Simulation summary

crystal  symmetry  case  functional  remark  result
tetragonal Co$_4$Sb$_2$Sc (100) surface  P4$_2$/mnm  film 7.3 angstroms in thickness  PBEsol+DMFT  -  calculated band gap 0.00 eV
tetragonal CoRuSc$_4$  I422  neutral Sc-on-Co antisite defect, 24-atom supercell  r²SCAN+rVV10  -  density of states within about 0.4 eV of the Fermi level 1.006 states/eV per atom
TaV4Ga3  Immm  -  r²SCAN+SOC  -  density of states within about 0.2 eV of the Fermi level 0.592 states/eV per atom
trigonal AsBa$_3$O$_2$PSe$_6$  P3m1  -  vdW-DF-C09  -  formation energy -1.47 eV/atom
SnSi2  P2/m  neutral Si vacancy (site 1 of 4), 24-atom cell  HSE06  -  calculated gap between filled and empty levels 0.000 eV
Ta6RhPt5  Immm  neutral Rh-on-Ta antisite (next to 6 Pt, 2 Rh and 4 Ta), 36-atom cell  r²SCAN  -  density of states within about 0.4 eV of the Fermi level 0.571 states/eV per atom
Cs2CdAsH  P21/m  (010) surface, 6.7 Å film  LDA  -  electron affinity 1.86 eV
tetragonal Ca$_3$HfPd$_4$  P4/mmm  neutral Pd vacancy (8-fold site), 32-atom supercell  PBEsol  doubtful  density of states within about 0.4 eV of the Fermi level 0.520 states/eV per atom